hexagonal Mg3BN3, hole transport | r²SCAN with spin–orbit coupling | maximum PF/τ at 300 K 15 ×10¹⁰ W/(m K² s) | maximum PF/τ at 600 K 32 ×10¹⁰ W/(m K² s) | maximum PF/τ at 900 K 47 ×10¹⁰ W/(m K² s)
Na4Ga3Si3O12Cl (P-43n) | DFT-r2SCAN | clamped-ion dielectric permittivity ε(∞) 2.34 | ionic dielectric constant ε_ion 2.81 | index of refraction 1.53 | birefringence 0.000 | optical reflectivity at photon energies below E_g 0.044 | electronic polarizability volume 26.4 Å³ per formula unit